First-principles data

According to r2SCAN, the Fe4Pt2Pd2Ni (100) surface [C2/m, no. 12] (thickness t = 5.4 Å) has an E_vac − EF of 4.39 eV.
At the HSE06 level, TaFe [Pm-3m, no. 221] shows a net magnetic moment μ of 0.51 Bohr magnetons per atom.
At the evGW0@r2SCAN level, Zn3Cd2HgTe6 [Cm, no. 8] shows a theoretical VBM–CBM gap of 1.57 eV.
According to PBEsol, the CaSc4Zn5 (110) surface [P4/mmm, no. 123] (thickness t = 9.5 Å) has an E_vac − EF of 3.68 eV.
At the PBEsol level, the (100) surface of NiSb2O6 [P42/mnm] (7.0 Å film) shows a maximum site-projected spin moment of 1.545 μ_B.
At the PBEsol level, a neutral Hf vacancy (V_Hf) in a sheet of Hf2ZrS2Se4 (27-atom supercell, referenced to the pure elements) (remark: doubtful: the cell, or its vacuum, may be too small for this result) shows a formation energy of 7.25 eV.
According to HSE12, InAl4As3Sb2 [Cm] (remark: doubtful) has a CBM effective mass of 0.11 m_0.
According to HISS, the (101) surface of PdNiSn4 [P4/mmm] (14.6 Å film) has a theoretical VBM–CBM gap of 0.00 eV.
According to LDA, GaAlSTe2 [Cc, no. 9] has a theoretical VBM–CBM gap of 1.77 eV.
At the r2SCAN level, neutral antisite Si on the Ga sublattice (Si_Ga) in CdGa2SiO6 [P-3m1, no. 164] (40-atom supercell, referenced to the pure elements) (remark: doubtful) shows a formation energy of -1.18 eV.
At the r2SCAN level, the BaPtPdIn2 (100) surface [P4/nmm, no. 129] (thickness t = 7.1 Å) (remark: doubtful: the cells may differ in a second way, such as a distortion that only some of them made, so their differences needn't come from the stated change) shows an E_vac − EF of 3.54 eV.
According to r2SCAN, a neutral Rh vacancy in NbRhCo2 [P4/mmm] (32-atom cell, from the pure elements) has a formation energy of 2.87 eV.
At the HSE06 level, MgTiIrPt [I-4m2] (remark: doubtful: it includes the strain energy of another functional's geometry) shows an enthalpy of formation of -0.96 eV atom⁻¹.
According to PBEsol, the PdPtSb2 (10-10) surface [P-3m1, no. 164] (thickness t = 7.1 Å) has a theoretical VBM–CBM gap of 0.00 eV.
According to HSE06, the Mg2Pd3Zn (110) surface [P4/mmm, no. 123] (thickness t = 4.2 Å) has a theoretical VBM–CBM gap of 0.00 eV.
At the optPBE-vdW level, a (100) surface slab of BaCuGe3 (approximately 9 Å thick, indexed in the unit cell of the ordered structure) (remark: doubtful) shows an average DOS within approximately ±0.2 eV of the Fermi level of 0.312 states/eV per atom.
At the LDA level, the KBiO2 (100) surface [C2/c, no. 15] (thickness t = 9.6 Å) shows an electron affinity of 3.61 eV.
According to PBEsol, LaFe2Si [R-3m, no. 166] has an average DOS within approximately ±0.2 eV of the Fermi level of 0.611 states/eV per atom, a mean Fermi speed of 3.311 10⁵ m/s, a spin polarisation near the Fermi level of 2.85 %, a shear modulus (VRH average) of 46.70 GPa, a modulus of elasticity (Hill average) of 123.0 GPa and a C11 of 252.0 GPa.
At the PBEsol level, the Ni2AgAl3 (11-20) surface [P3m1, no. 156] (thickness t = 6.9 Å) shows an E_vac − EF of 4.34 eV.
At the HSE06 level, the Rh5CuAl6 (001) surface [Immm, no. 71] (thickness t = 19.1 Å) (remark: doubtful: it includes the strain energy of another functional's geometry) shows a surface energy γ of 1.74 J/m².
At the PBEsol level, a neutral Ta-on-Ir antisite in Ta2NbIr [P42/mmc] (32-atom cell, from the pure elements) shows a formation energy of 1.84 eV.
According to r2SCAN, a neutral Co vacancy (V_Co) in CoNi3Ge4 [Pm, no. 6] (32-site supercell) has a mean radial shift ⟨Δr⟩ of the defect's first neighbours (negative if inward) of -0.024 Å and a maximum change in position of a host atom of 0.130 Å.
According to LDA+SOC, the CrRu3 (0001) surface [P6_3/mmc, no. 194] (thickness t = 6.3 Å) (remark: doubtful: it includes the strain energy of another functional's geometry) has a surface energy γ of 3.04 J/m².
At the MACE-MPA-0 (machine-learned potential) level, Co2NiAl3 [P4/mmm] shows an atomic volume of 11.7 Å3/atom.